Q: What does r²SCAN give for a Nb atom occupying a Ta lattice site in theta-tantalum(III) nitride (P-6m2, #187) (5.56% Nb-doped)?
A: The cell length a is 2.941 Å, the length of lattice vector c is 2.888 Å, the average bond length at the dopant site (6 nearest neighbors) is 2.240 Å and the relative change in mean atomic volume is 0.015 %.

Q: What does r²SCAN give for a Pd atom occupying a Hf lattice site in AlB2-type hafnium diboride (1-in-8 replacement)?
A: The cell length a is 3.129 Å, the length of lattice vector c is 3.483 Å, the average bond length at the dopant site (12 nearest neighbors) is 2.536 Å and the relative change in mean atomic volume is -0.139 %.

Q: What does r²SCAN give for Rb14BaAu5Br10 (I4/m)?
A: The cell length a is 10.93 Å and the length of lattice vector c is 20.78 Å.

Q: What does r²SCAN give for O substituting for N (site 3 of 4) in Ta3W3C2N4 (P3m1) (1 in 16)?
A: The cell length a is 2.922 Å, the length of lattice vector c is 17.17 Å, the average bond length at the dopant site (6 nearest neighbors) is 2.245 Å and the relative change in mean atomic volume is 0.213 %.

Q: What does r²SCAN give for RhCu2Al3 (P-3m1)?
A: The cell length a is 4.184 Å and the length of lattice vector c is 5.159 Å.

Q: What does r2SCAN+D3(BJ) give for NbMo2S5Se (Cm)?
A: The cell length a is 12.29 Å, the unit-cell parameter b is 3.258 Å, the length of lattice vector c is 9.694 Å, the crystal density is 5.189 g/cm³, the mean nearest-neighbour (NN) spacing is 2.421 Å and the conventional unit cell angle β is 120.2 degrees.

Task: estimate the r²SCAN result for AgSc2Zr2 (I4/mmm, #139).
Answer: cell length a 3.216 Å, length of lattice vector c 21.37 Å, crystal density 5.713 g/cm³, mean nearest-neighbour (NN) spacing 3.077 Å and separation of the closest pair of atoms 2.985 Å

Q: What does HSE06+D3 give for ordered PtS1.5Se0.5 (P2/m, #10)?
A: The cell length a is 8.076 Å, the unit-cell parameter b is 3.573 Å, the length of lattice vector c is 8.130 Å, the crystal density is 8.117 g/cm³, the mean nearest-neighbour (NN) spacing is 2.389 Å and the conventional unit cell angle β is 99.63 degrees.